r²SCAN run on Y2Pt3InAl4 (space group P-4m2) finished: interband imaginary permittivity ε″ at 3 eV = 8.8, interband imaginary permittivity ε″ at 5 eV = 7.8
r²SCAN run on CaMg3Ag4 (space group P4/mmm) finished: interband imaginary permittivity ε″ at 0.5 eV = 63, interband imaginary permittivity ε″ at 0.75 eV = 43, interband imaginary permittivity ε″ at 1 eV = 39, interband imaginary permittivity ε″ at 1.25 eV = 24, interband imaginary permittivity ε″ at 1.5 eV = 14, interband imaginary permittivity ε″ at 2 eV = 7.7
r²SCAN run on Lu3As2Se (space group P-3m1) finished: interband imaginary permittivity ε″ at 3 eV = 7.9, interband imaginary permittivity ε″ at 5 eV = 9.9
r²SCAN run on Sr4ZnSi3 (space group Pmm2) finished: interband imaginary permittivity ε″ at 3 eV = 11, interband imaginary permittivity ε″ at 5 eV = 6.1
r²SCAN run on SrCoN (space group P4_2/mmc) finished: interband imaginary permittivity ε″ at 3 eV = 6.2, interband imaginary permittivity ε″ at 5 eV = 4.5
r²SCAN run on Ca3Pd8Sb (space group R3m) finished: interband imaginary permittivity ε″ at 0.5 eV = 67, interband imaginary permittivity ε″ at 0.75 eV = 45, interband imaginary permittivity ε″ at 1 eV = 31, interband imaginary permittivity ε″ at 1.25 eV = 25, interband imaginary permittivity ε″ at 1.5 eV = 26, interband imaginary permittivity ε″ at 2 eV = 17
r²SCAN run on Ti2MoMn3 (space group P4/mmm) finished: interband imaginary permittivity ε″ at 0.5 eV = 47, interband imaginary permittivity ε″ at 0.75 eV = 33, interband imaginary permittivity ε″ at 1 eV = 25, interband imaginary permittivity ε″ at 1.25 eV = 30, interband imaginary permittivity ε″ at 1.5 eV = 35, interband imaginary permittivity ε″ at 2 eV = 30
r²SCAN run on TiIrO4 (space group Cmmm) finished: interband imaginary permittivity ε″ at 0.5 eV = 2.2, interband imaginary permittivity ε″ at 0.75 eV = 6.8, interband imaginary permittivity ε″ at 1 eV = 9.1, interband imaginary permittivity ε″ at 1.25 eV = 1.6, interband imaginary permittivity ε″ at 1.5 eV = 0.78, interband imaginary permittivity ε″ at 2 eV = 3.7
r²SCAN run on Ca2RhPt2 (space group Immm) finished: interband imaginary permittivity ε″ at 3 eV = 11, interband imaginary permittivity ε″ at 5 eV = 6.5
r²SCAN run on MnCoRuGe (space group F-43m) finished: interband imaginary permittivity ε″ at 0.5 eV = 17, interband imaginary permittivity ε″ at 0.75 eV = 23, interband imaginary permittivity ε″ at 1 eV = 18, interband imaginary permittivity ε″ at 1.25 eV = 16, interband imaginary permittivity ε″ at 1.5 eV = 18, interband imaginary permittivity ε″ at 2 eV = 24
r²SCAN run on Cu2Co3PdSe8 (space group R3m) finished: interband imaginary permittivity ε″ at 0.5 eV = 39, interband imaginary permittivity ε″ at 0.75 eV = 38, interband imaginary permittivity ε″ at 1 eV = 21, interband imaginary permittivity ε″ at 1.25 eV = 17, interband imaginary permittivity ε″ at 1.5 eV = 19, interband imaginary permittivity ε″ at 2 eV = 19
r²SCAN run on Ga8Ge (space group Fmmm) finished: interband imaginary permittivity ε″ at 0.5 eV = 212, interband imaginary permittivity ε″ at 0.75 eV = 115, interband imaginary permittivity ε″ at 1 eV = 66, interband imaginary permittivity ε″ at 1.25 eV = 47, interband imaginary permittivity ε″ at 1.5 eV = 33, interband imaginary permittivity ε″ at 2 eV = 23
r²SCAN run on Pd3Zn2Al2 (space group R-3m) finished: interband imaginary permittivity ε″ at 0.5 eV = 32, interband imaginary permittivity ε″ at 0.75 eV = 20, interband imaginary permittivity ε″ at 1 eV = 24, interband imaginary permittivity ε″ at 1.25 eV = 43, interband imaginary permittivity ε″ at 1.5 eV = 28, interband imaginary permittivity ε″ at 2 eV = 11
r²SCAN run on Y2MgInN (space group P4/mmm) finished: interband imaginary permittivity ε″ at 0.5 eV = 26, interband imaginary permittivity ε″ at 0.75 eV = 24, interband imaginary permittivity ε″ at 1 eV = 17, interband imaginary permittivity ε″ at 1.25 eV = 16, interband imaginary permittivity ε″ at 1.5 eV = 14, interband imaginary permittivity ε″ at 2 eV = 14
r²SCAN run on Pd4AgTe (space group P2_1/m) finished: interband imaginary permittivity ε″ at 3 eV = 10, interband imaginary permittivity ε″ at 5 eV = 5.0
r²SCAN run on CaLaGa (space group P6_3/mmc) finished: interband imaginary permittivity ε″ at 3 eV = 9.0, interband imaginary permittivity ε″ at 5 eV = 6.7
r²SCAN run on La4RhAu3 (space group Pmm2) finished: interband imaginary permittivity ε″ at 0.5 eV = 88, interband imaginary permittivity ε″ at 0.75 eV = 43, interband imaginary permittivity ε″ at 1 eV = 27, interband imaginary permittivity ε″ at 1.25 eV = 19, interband imaginary permittivity ε″ at 1.5 eV = 18, interband imaginary permittivity ε″ at 2 eV = 14
r²SCAN run on Ru5Ga6 (space group Immm) finished: interband imaginary permittivity ε″ at 3 eV = 12, interband imaginary permittivity ε″ at 5 eV = 6.3
r²SCAN run on ThNi2H2 (space group P6/mmm) finished: interband imaginary permittivity ε″ at 0.5 eV = 49, interband imaginary permittivity ε″ at 0.75 eV = 56, interband imaginary permittivity ε″ at 1 eV = 40, interband imaginary permittivity ε″ at 1.25 eV = 33, interband imaginary permittivity ε″ at 1.5 eV = 28, interband imaginary permittivity ε″ at 2 eV = 16
r²SCAN run on NiPdCuSb (space group F-43m) finished: interband imaginary permittivity ε″ at 3 eV = 11, interband imaginary permittivity ε″ at 5 eV = 5.5
r²SCAN run on La2In3Sn3 (space group Pmmm) finished: interband imaginary permittivity ε″ at 0.5 eV = 93, interband imaginary permittivity ε″ at 0.75 eV = 57, interband imaginary permittivity ε″ at 1 eV = 41, interband imaginary permittivity ε″ at 1.25 eV = 33, interband imaginary permittivity ε″ at 1.5 eV = 29, interband imaginary permittivity ε″ at 2 eV = 19
r²SCAN run on La2PtGe3 (space group Fmmm) finished: interband imaginary permittivity ε″ at 0.5 eV = 23, interband imaginary permittivity ε″ at 0.75 eV = 25, interband imaginary permittivity ε″ at 1 eV = 19, interband imaginary permittivity ε″ at 1.25 eV = 23, interband imaginary permittivity ε″ at 1.5 eV = 24, interband imaginary permittivity ε″ at 2 eV = 16
r²SCAN run on Hf6RhAl2 (space group P-62m) finished: interband imaginary permittivity ε″ at 0.5 eV = 53, interband imaginary permittivity ε″ at 0.75 eV = 33, interband imaginary permittivity ε″ at 1 eV = 23, interband imaginary permittivity ε″ at 1.25 eV = 22, interband imaginary permittivity ε″ at 1.5 eV = 20, interband imaginary permittivity ε″ at 2 eV = 19
r²SCAN run on ordered Na2ZnGe0.5Si0.5 (space group Amm2) finished: interband imaginary permittivity ε″ at 3 eV = 16, interband imaginary permittivity ε″ at 5 eV = 4.9